First-principles data

PET-OMat-S+D3(BJ) (machine-learned potential) predicts that CsSnSb [R3m] has a formation energy of -0.34 eV/atom.

LDA gives Zr2MoB6 [P6/mmm] (remark: doubtful: it includes the strain energy of another functional's geometry) a formation energy of -0.82 eV/atom.

LDA predicts that MgCuZn [I4mm] has a formation energy of -0.10 eV/atom.

TPSS gives BaTa2Se6 [P-31m] a formation energy of -0.98 eV/atom.

RPA@PBEsol gives TaFeRh2 [P4/mmm] (remark: doubtful: it includes the strain energy of another functional's geometry) a formation energy of -0.41 eV/atom.

LDA predicts that RuCoNiAl3 [P4mm] has a formation energy of -0.68 eV/atom.

SCAN predicts that GaAl2N2P [P2_1] (remark: doubtful: it includes the strain energy of another functional's geometry) has a formation energy of -0.95 eV/atom.

GAM gives TiNbCo4Al2 [Pmm2] a formation energy of -0.11 eV/atom.